We ran r2SCAN on HSE06 geometries on the complex formed by a nitrogen self-interstitial and a nitrogen self-interstitial in alpha-GaN (charge +1, spin 1/2, about C1 symmetry, nucleus: N with 1 N at 1.40 Å and 3 Ga at 1.94 to 2.01 Å, 1.4 Å from the atom with the most spin) and found that its ¹⁴N quadrupole coupling constant e²qQ/h is 4.31 MHz and its local spin population from Voronoi analysis is 0.041 electrons.
When silicon-site iron in β-N$_4$Si$_3$ (No. 176) (charge -2, spin 2, about Cs symmetry, nucleus: N with 2 Si at 1.66 Å and 1 Fe at 1.97 Å, 1.97 Å from the atom with the most spin) is calculated with r2SCAN on HSE06 geometries (remark: the sign means little, as η is near 1), the ¹⁴N quadrupole coupling constant e²qQ/h is -1.41 MHz.
We ran r2SCAN on HSE06 geometries on a boron vacancy in c-BN (charge -1, spin 1, about Cs symmetry, nucleus: N with 3 B at 1.51 to 1.52 Å, with the most spin, mean of 2 alike) and found that its ¹⁴N quadrupole coupling constant e²qQ/h is 1.98 MHz and its local spin population from Voronoi analysis is 0.597 electrons.
When silicon-site copper in N$_2$OSi$_2$ (No. 36) (charge -1, spin 1, about C1 symmetry, nucleus: N with 2 Si at 1.69 Å and 1 Cu at 1.89 Å, 1.89 Å from the atom with the most spin) is calculated with r2SCAN on HSE06 geometries, the ¹⁴N quadrupole coupling constant e²qQ/h is -1.83 MHz and the local spin population from Voronoi analysis is 0.313 electrons.
We ran PBEsol on HSE06 geometries on interstitial Al in wurtzite AlN (P63mc) (charge +2, spin 1/2, about C3v symmetry, nucleus: N with 4 Al at 1.88 to 1.90 Å, 4.72 Å from the atom with the most spin, mean of 3 alike) (remark: this charge is never the stable one) and found that its ¹⁴N quadrupole coupling constant e²qQ/h is 0.10 MHz and its local spin population from Voronoi analysis is 0.005 electrons.